First-principles data

We ran r2SCAN+SOC on a neutral Y interstitial in Y5InSe4 (space group I4/m) (30-atom cell) and found that its DOS near E_F (about ±0.4 eV) is 0.410 states/eV per atom.